{"compound": "ScMgAl", "space_group": "No. 74", "method": "PBEsol", "bulk modulus [GPa]": 67}
{"compound": "SrCaMgPAs", "space_group": "No. 36", "method": "PBEsol", "bulk modulus [GPa]": 46}
{"compound": "AlRuPdIn", "space_group": "No. 216", "method": "HSE06", "bulk modulus [GPa]": 179}
{"compound": "Be2Si2AsP3", "space_group": "No. 5", "method": "PET-OMat-S (machine-learned potential)", "bulk modulus [GPa]": 88}
{"compound": "TiGeO4", "space_group": "No. 119", "method": "r2SCAN", "bulk modulus [GPa]": 204}
{"compound": "MoAgNi2", "space_group": "I-4m2", "method": "MACE-MPA-0 (machine-learned potential)", "bulk modulus [GPa]": 180}
{"compound": "Ti2N", "space_group": "No. 63", "method": "MACE-MPA-0 (machine-learned potential)", "bulk modulus [GPa]": 177}
{"compound": "TaNi5", "space_group": "No. 12", "method": "PBEsol", "bulk modulus [GPa]": 239}
{"compound": "ScNbAl4", "space_group": "F-43m", "method": "PET-OMat-S (machine-learned potential)", "bulk modulus [GPa]": 110}
{"compound": "Mg3BN3", "space_group": "No. 123", "method": "PBEsol", "bulk modulus [GPa]": 121}
{"compound": "YIn2Ga2N5", "space_group": "No. 44", "method": "PET-MAD-S 1.6+D3(BJ) (machine-learned potential)", "bulk modulus [GPa]": 150}
{"compound": "Cd5ZnSe2S2Te2", "space_group": "No. 8", "method": "Stillinger-Weber (force field)", "bulk modulus [GPa]": 55}
{"compound": "NaBiF4", "space_group": "No. 141", "method": "SevenNet-l3i5 (machine-learned potential)", "bulk modulus [GPa]": 59}
{"compound": "TiMoC", "space_group": "No. 31", "method": "PBEsol", "bulk modulus [GPa]": 245}
{"compound": "Sr2TaNbF14", "space_group": "No. 6", "method": "SevenNet-0+D3(BJ) (machine-learned potential)", "bulk modulus [GPa]": 53}
{"compound": "Y2HfNbSi2", "space_group": "No. 115", "method": "PET-OMat-S (machine-learned potential)", "bulk modulus [GPa]": 88}
{"compound": "LaMoO4", "space_group": "No. 15", "method": "MACE-MPA-0 (machine-learned potential)", "bulk modulus [GPa]": 115}
{"compound": "RuNiGaMg", "space_group": "No. 47", "method": "PBEsol", "bulk modulus [GPa]": 159}
{"compound": "Cd3SnSe4", "space_group": "No. 221", "method": "PBEsol", "bulk modulus [GPa]": 68}
{"compound": "SrCa3Ag8", "space_group": "No. 8", "method": "PBEsol", "bulk modulus [GPa]": 57}
{"compound": "Cd2HgZnS4", "space_group": "No. 8", "method": "Stillinger-Weber (force field)", "bulk modulus [GPa]": 65}
{"compound": "Mn2Fe4AlSn5", "space_group": "No. 71", "method": "MACE-MPA-0 (machine-learned potential)", "bulk modulus [GPa]": 92}
{"compound": "Rb3KS2", "space_group": "P-4m2", "method": "SevenNet-l3i5+D3(BJ) (machine-learned potential)", "bulk modulus [GPa]": 17}
{"compound": "Ca3MgTe4", "space_group": "Pm-3m", "method": "PET-OMAD-S (machine-learned potential)", "bulk modulus [GPa]": 37}